At the r2SCAN+rVV10 level, the reaction HfCp(NMe2)3 → C11H22HfN3* + H* (by C-H scission; HfCp(NMe2)3 = (cyclopentadienyl)tris(dimethylamido)hafnium) at a full inhibitor layer of butanethiol (bound by BuSH → C4H9S* + ½ H2; 6.1 per nm²), less one molecule per cell, on clean Cu(111) surface (surface cell area 1.48 nm²) (remark: not checked against measurements; a product has no bond to the surface, and might desorb; a surface atom is drawn up, over an unknown barrier) shows a ΔE_rxn (separated reactants → adsorbed products) of 2.02 eV. According to rev-vdW-DF2//r2SCAN+rVV10, the etch step (*Si)SiF3 + *Ge-F → *Si + *Ge + SiF4(g) (SiF4 leaving, with a neighbour's F; once the site has reacted with 2 F2; Ge in place of one of the site's Si neighbours) on mono-F-terminated Si(100)-(2×1) (one F bonded to each dimer atom) (1.18 nm² supercell) (remark: r2SCAN+rVV10 missed its lab check on desorption) has a ΔE to the separated products of -0.20 eV and an E_des of the gaseous product of 0.31 eV. According to HSE06-D3(BJ)//r2SCAN+rVV10, the reaction O-H* + MoO2Cl2 → O-MoO2Cl* + HCl at a full inhibitor layer of aniline (bound by aniline + OH* → C6H6N* + H2O; 2.7 per nm²) on amorphous MoO3 with 4.1 OH per nm² (a model of molybdenum's native oxide) (1.46 nm² cell) (remark: not checked against measurements; one patch of a glass that a learned potential made) has a ΔE_rxn (separated reactants → adsorbed products) of -0.61 eV and a ΔE_rxn (separated reactants → separated products) of -0.22 eV. At the optB88-vdW//rev-vdW-DF2 level, the reaction NH* + O* → OH* + N* on N-terminated ε-TaN(10-11) (remark: not checked against measurements) shows a ΔrE for separately adsorbed species of 1.07 eV. At the RPBE//rev-vdW-DF2 level, the reaction HiPr-amd* → iPr-amd* + H* on Si-terminated NiSi2(111) (HiPr-amd: N,N'-diisopropylacetamidine, iPr-amd: N,N'-diisopropylacetamidinate) (remark: not checked against measurements) shows a ΔrE for separately adsorbed species of 0.00 eV. According to r2SCAN+rVV10//rev-vdW-DF2, c-[C(CH2CH)CH(O)CHCHCHCH]* + O* → c-[C(CHCH)CH(O)CHCHCHCH]* + OH* on Ru(10-11) (remark: not checked against measurements) has a ΔrE for separately adsorbed species of -0.09 eV. At the optB88-vdW//r2SCAN+rVV10 level, the reaction Mo(C6H6)2 → C12H11Mo* + H* (by C-H scission) at a full inhibitor layer of acetylacetone (enol) (bound by Hacac → C5H7O2* + ½ H2; 3.3 per nm²), less one molecule per cell, on bare Mo(110) (1.54 nm² cell) (remark: not checked against measurements; a spectator ligand has slipped on or left its metal; a structure isn't fully relaxed) shows a ΔE_rxn (separated reactants → adsorbed products) of 0.10 eV. According to rev-vdW-DF2//r2SCAN+rVV10, the reaction Hf(OiPr)4 → Hf(OiPr)3* + OiPr* (Hf(OiPr)4 = tetraisopropoxohafnium) at a full inhibitor layer of acetylacetone (enol) (bound by Hacac → C5H7O2* + ½ H2; 2.7 per nm²) on bare W(110) (1.48 nm² cell) (remark: not checked against measurements) has a ΔE_rxn (separated reactants → adsorbed products) of 1.28 eV. According to RPBE//rev-vdW-DF2, H2_ad → 2 H_ad on Ir(111) with a preadsorbed F layer of 7.8 atoms nm⁻² (supercell area of 1.03 nm²) (remark: not checked against measurements; an adsorbed state may be short-lived) has a ΔrE for separately adsorbed species of -0.13 eV. At the rev-vdW-DF2 level, scission of surface-bound Al(CH2CHCH2)(CH3)2 into surface-bound Al(CH2CHCH2)(CH3) and CH3 on the Al/Ni termination of NiAl(110) (remark: this method puts whole depositions too far uphill) shows a ΔrE for separately adsorbed species of 0.11 eV. At the RPBE//rev-vdW-DF2 level, the SiCH3* + H* → CH4* + Si* step on the Co/Si-terminated (100) facet of CoSi (remark: not checked against measurements) shows a ΔrE for separately adsorbed species of -0.02 eV. At the RPBE//r2SCAN+rVV10 level, the etch step *TiCl + *Cl → TiCl2(g) (the Ti is an adatom, and takes Cl from the terrace) on Ti(0001) + 5.1 Cl nm⁻² (terrace) (1.19 nm² supercell) (remark: not checked against measurements; its electronic state is in doubt; r2SCAN+rVV10's magnetism here may be an artefact; the open-shell product is less sure) shows a ΔE to the separated products of 3.40 eV, an E_des of the gaseous product of 3.57 eV and an energy to desorb the gaseous product from its lowest-energy adsorbed form found of 3.67 eV.